DFT results

formula & system & functional & remark & result \\
\hline
NH$_{3}$* + O* → NH$_{2}$* + OH* step on the (110) surface of Mo & - & harmonic transition-state theory on r2SCAN+rVV10//rev-vdW-DF2 & the same calculation in rev-vdW-DF2 missed its lab check on barriers; the barrier may be too low, as DFT didn't follow the whole path & log10 of the backward rate constant in s⁻¹ (300 °C, per site at unit coverages) 7.5 \\
reaction between surface-bound PtCl2(CO)2 and SiI3 yielding PtCl(CO)2 and SiClI3 adsorbates on the Si-terminated (011) face of PtSi (axes chosen so that b < a < c) & - & harmonic transition-state theory on optB88-vdW//rev-vdW-DF2 & the same calculation in rev-vdW-DF2 missed its lab check on barriers; a bond is so stretched that an adsorbate may be little more than its pieces; a pose with a barely broken bond is lower; the path may rise further; only an estimate, as no saddle converged & log10 of the backward rate constant in s⁻¹ (300 °C, per site at unit coverages) 13.1 \\
formation of CH$_{3}$* and SiI$_{3}$* from SiI$_{3}$CH$_{3}$* on (021)-oriented C49-TiSi$_{2}$ with silicon termination (axis convention a < c < b) & - & harmonic transition-state theory on r2SCAN+rVV10//rev-vdW-DF2 & the same calculation in rev-vdW-DF2 missed its lab check on barriers; the surface itself rearranges; an adsorbate has partly split; a lower path, on which other bonds change too, may exist; only an estimate, as no saddle converged & log10 of the backward rate constant in s⁻¹ (300 °C, per site at unit coverages) -1.9 \\
SiH* → H* + Si* on F-precovered Ru(0001) (11.8 F/nm²) & supercell area of 1.02 nm² & harmonic transition-state theory on RPBE//rev-vdW-DF2 & only an estimate, as no saddle converged & log10 of the backward rate constant in s⁻¹ (300 °C, per site at unit coverages) 9.2 \\
H* + WBr5* → HBr* + WBr4* on Si-terminated tetragonal WSi2(112) & - & harmonic transition-state theory on r2SCAN+rVV10//rev-vdW-DF2 & the same calculation in rev-vdW-DF2 missed its lab check on barriers; the surface itself rearranges & log10 of the backward rate constant in s⁻¹ (300 °C, per site at unit coverages) 7.1 \\
C2* → 2 C* on the Al/Co-terminated CoAl(110) surface & - & harmonic transition-state theory on RPBE//rev-vdW-DF2 & the saddle has no imaginary mode on a rigid slab; the surface itself rearranges & log10 of the backward rate constant in s⁻¹ (300 °C, per site at unit coverages) -1.2 \\
the reaction NiCl2* + H* → NiCl* + HCl* on Ni/Si-terminated NiSi(111) & - & harmonic transition-state theory on RPBE//rev-vdW-DF2 & the saddle is only one stage's, and another may be higher; DFT didn't follow the whole path & log10 of the backward rate constant in s⁻¹ (300 °C, per site at unit coverages) 11.4 \\
surface reaction HI(ads) → H(ads) + I(ads) on hexagonal MoSi$_{2}$(10$\bar{1}$1) with Si termination & - & harmonic transition-state theory on r2SCAN+rVV10//rev-vdW-DF2 & the same calculation in rev-vdW-DF2 missed its lab check on barriers; the surface itself rearranges & log10 of the backward rate constant in s⁻¹ (300 °C, per site at unit coverages) -3.8 \\
surface reaction SiH$_{3}$SiH_ads → SiH$_{3}$_ads + SiH_ads on Mo$_{3}$Si(110), Si termination & - & harmonic transition-state theory on rev-vdW-DF2 & this method missed its lab check on barriers & log10 of the backward rate constant in s⁻¹ (300 °C, per site at unit coverages) 7.6 \\
Si$_{2}$H$_{6}$* → 2 SiH$_{3}$* on the Si-terminated TiSi(210) surface (b < c < a) & - & harmonic transition-state theory on optB88-vdW//rev-vdW-DF2 & the same calculation in rev-vdW-DF2 missed its lab check on barriers & log10 of the backward rate constant in s⁻¹ (300 °C, per site at unit coverages) 8.2; log10 of the reaction probability per collision from the gas (300 °C) 0.0 \\
H-transfer step from adsorbed CH$_{2}$CHC(O)CHCHCHC to the Ni(111) surface, CH$_{2}$CHC(O)CHCHCHC* → CH$_{2}$CHC(O)CHCCHC* + H* & - & harmonic transition-state theory on r2SCAN+rVV10//rev-vdW-DF2 & the same calculation in rev-vdW-DF2 missed its lab check on barriers & log10 of the backward rate constant in s⁻¹ (300 °C, per site at unit coverages) 7.8 \\
SiI(CH$_{3}$)$_{3}$* dissociation into SiI(CH$_{3}$)$_{2}$* and CH$_{3}$* on Cu(111) & - & harmonic transition-state theory on rev-vdW-DF2 & this method missed its lab check on barriers; an adsorbate has partly split; only an estimate, as no saddle converged & log10 of the backward rate constant in s⁻¹ (300 °C, per site at unit coverages) 4.4 \\
formation of Al* and I* from AlI* on an Al$_{3}$Ta(110) slab with Al termination & - & harmonic transition-state theory on r2SCAN+rVV10//rev-vdW-DF2 & the same calculation in rev-vdW-DF2 missed its lab check on barriers; the saddle has no imaginary mode on a rigid slab & log10 of the backward rate constant in s⁻¹ (300 °C, per site at unit coverages) 8.6; log10 of the reaction probability per collision from the gas (300 °C) 0.0 \\
dissociation of adsorbed SiH$_{2}$SiH$_{2}$ into 2 adsorbed SiH$_{2}$ on the Si-terminated TaSi$_{2}$(10$\bar{1}$2) surface & - & harmonic transition-state theory on optB88-vdW//rev-vdW-DF2 & the same calculation in rev-vdW-DF2 missed its lab check on barriers & log10 of the backward rate constant in s⁻¹ (300 °C, per site at unit coverages) 9.6 \\
the reaction H2O2* → OOH* + H* on Rh(111) & - & harmonic transition-state theory on optB88-vdW//rev-vdW-DF2 & the same calculation in rev-vdW-DF2 missed its lab check on barriers; a bond is so stretched that an adsorbate may be little more than its pieces; only an estimate, as no saddle converged; further bonds break past the saddle & log10 of the backward rate constant in s⁻¹ (300 °C, per site at unit coverages) 5.4 \\
MoO$_{2}$(NH)Cl$_{2}$_ads + H_ads → MoO$_{2}$(NH)Cl_ads + HCl_ads on Mo$_{2}$N(001) (β phase, Mo/N-terminated) & - & harmonic transition-state theory on r2SCAN+rVV10//rev-vdW-DF2 & the same calculation in rev-vdW-DF2 missed its lab check on barriers; the program warned about an electronic state; only an estimate, as no saddle converged & log10 of the backward rate constant in s⁻¹ (300 °C, per site at unit coverages) 2.0 \\
the reaction AlCl2I* → AlClI* + Cl* on Al/Ni-terminated NiAl(110) & - & harmonic transition-state theory on optB88-vdW//rev-vdW-DF2 & the same calculation in rev-vdW-DF2 missed its lab check on barriers & log10 of the backward rate constant in s⁻¹ (300 °C, per site at unit coverages) 11.3; log10 of the reaction probability per collision from the gas (300 °C) 0.0 \\
the reaction WI2* → WI* + I* on W(110) & - & harmonic transition-state theory on r2SCAN+rVV10//rev-vdW-DF2 & the same calculation in rev-vdW-DF2 missed its lab check on barriers; a pose with a barely broken bond is lower; a lower minimum than the products' lies just after the saddle; the path may not begin at the reactant's pose & log10 of the backward rate constant in s⁻¹ (300 °C, per site at unit coverages) 10.5 \\
the reaction Al(CH3CH(CH3)O)(CH3)2* → Al(CH3CH(CH3)O)(CH3)* + CH3* on Al-terminated Al3Ti(110) & - & harmonic transition-state theory on r2SCAN+rVV10//rev-vdW-DF2 & the same calculation in rev-vdW-DF2 missed its lab check on barriers; no saddle, as the path falls straight to the products; a reactant or product has no intact minimum & log10 of the backward rate constant in s⁻¹ (300 °C, per site at unit coverages) 11.7 \\
reaction Al(N(CH3)2)2* → Al(N(CH3)2)* + N(CH3)2* on Al-terminated θ-CuAl2(001) precovered with 13.7 O per nm² & supercell area of 1.46 nm² & harmonic transition-state theory on rev-vdW-DF2 & this method missed its lab check on clean surfaces' barriers; the surface itself rearranges; the layer rearranges into a lower form than its reference; the layer has a lower arrangement that the search missed; the saddle has no imaginary mode on a rigid slab; may include a further rebuilding of the surface; may be too fast, as any rise to the separated fragments isn't counted & log10 of the backward rate constant in s⁻¹ (300 °C, per site at unit coverages) 7.4 \\
the reaction Hf(N(CH3)2)2(NH3)* → Hf(N(CH3)2)(NH3)* + N(CH3)2* on Hf/N-terminated HfN(100) & - & harmonic transition-state theory on optB88-vdW//rev-vdW-DF2 & the same calculation in rev-vdW-DF2 missed its lab check on barriers; the program warned about an electronic state; a lower minimum than the products' lies just after the saddle & log10 of the backward rate constant in s⁻¹ (300 °C, per site at unit coverages) 8.4 \\
NbI* + H* → Nb* + HI* on an Si-terminated NbSi$_{2}$(10$\bar{1}$2) slab & - & harmonic transition-state theory on RPBE//rev-vdW-DF2 & the surface itself rearranges & log10 of the backward rate constant in s⁻¹ (300 °C, per site at unit coverages) 13.1 \\
reaction SiH3OC(CH3)(CHC(CH3)(O))* → acac* + SiH3* on Sc/Si-terminated ScSi(010) (axes c < a < b) & acac: acetylacetonate & harmonic transition-state theory on r2SCAN+rVV10//rev-vdW-DF2 & the same calculation in rev-vdW-DF2 missed its lab check on barriers; the program warned about an electronic state; it probably has a faster way to split & log10 of the backward rate constant in s⁻¹ (300 °C, per site at unit coverages) 5.1; log10 of the reaction probability per collision from the gas (300 °C) 0.0 \\
decomposition of adsorbed CHC to adsorbed CH and adsorbed atomic carbon on Al/Sc-terminated Al$_{3}$Sc(111) & - & harmonic transition-state theory on r2SCAN+rVV10//rev-vdW-DF2 & the same calculation in rev-vdW-DF2 missed its lab check on barriers; an adsorbed atom has sunk below the surface & log10 of the backward rate constant in s⁻¹ (300 °C, per site at unit coverages) -1.0 \\
the reaction Br2* → 2 Br* on Al-terminated γ-TiAl(110) & - & harmonic transition-state theory on optB88-vdW//rev-vdW-DF2 & the same calculation in rev-vdW-DF2 missed its lab check on barriers; no saddle, as the path falls straight to the products; a reactant or product has no intact minimum & log10 of the backward rate constant in s⁻¹ (300 °C, per site at unit coverages) 5.4 \\